Calculated properties

With r2SCAN, we obtain for Pb₂VO₄ (I4/mmm, No. 139) a density of states within about 0.2 eV of the Fermi level of 0.228 states/eV per atom, a spin polarisation near the Fermi level of 99.75 % and a largest spin moment on one atom of 0.916 μB. With r2SCAN, we obtain for Ge5S4Te (C2/m) a density of 4.777 g/cm³, a mean distance to the nearest neighbour of 2.560 Å, a lattice constant a of 12.98 Å, a lattice constant b of 3.906 Å, a lattice constant c of 9.718 Å and a β of the conventional cell of 119.1 °.